First-principles data

crystal	space group	system	functional	result
In2C3N6	C2/m	-	r2SCAN	incompressibility 102 GPa
LaY4Ga5	P4/mmm	-	r2SCAN	average volume per atom 23 Å³/atom
BaPd<sub>2</sub>Si<sub>2</sub>	P4/nmm	-	r2SCAN	incompressibility 44 GPa
Ta<sub>6</sub>FeSb<sub>2</sub>	P-62m	-	r2SCAN	near-Fermi-level density of states (DOS, window half-width ≈ 0.2 eV) 0.552 states/eV per atom; G<sub>VRH</sub> 74.40 GPa; modulus of elasticity (Hill average) 198.1 GPa; C<sub>11</sub> 311.4 GPa; C<sub>12</sub> 161.2 GPa; C<sub>13</sub> 139.5 GPa
TaRu8	I4/mmm	+0.5% uniaxial strain along [001]	GFN1-xTB (tight binding)	average volume per atom 14 Å³/atom
Fe<sub>4</sub>Pt	I4/m	↑↑↓ spin order	LDA	net magnetic moment μ 0.4 Bohr magnetons per atom
Y<sub>5</sub>NiSe<sub>4</sub>	I4/m	-	PBEsol	incompressibility 80 GPa
MnFeSn	Pnma	-	PBEsol+DMFT	largest local d moment surviving at long times in the paramagnet 2.890 μ_B; instantaneous d-shell moment (maximum over sites) 3.196 μ_B
Ti2Nb2CoAl7	Imm2	-	SevenNet-l3i5 (machine-learned potential)	ΔH<sub>f</sub> -0.4 eV per atom
Pd<sub>2</sub>AuAgSn<sub>4</sub>	P-3m1	[0001] axis strained uniaxially by +0.5%	r2SCAN	near-Fermi-level density of states (DOS, window half-width ≈ 0.2 eV) 0.351 states/eV per atom; strain-induced change in total energy 0.058 meV per atom; uniaxial stress σ (positive in tension) 0.411 GPa
LiAgScAlSe4	Ama2	-	PBE0	theoretical bandgap energy 2.0 eV
Rb<sub>3</sub>Cs<sub>3</sub>Cd<sub>6</sub>AsP<sub>5</sub>	P31m	-	HSE06	density 4.476 g cm⁻³; mean nearest-neighbor separation 2.968 Å; a 7.718 Å; unit-cell edge length c 11.21 Å; average nearest-neighbor distance at the 12-coordinate Cs site 3.881 Å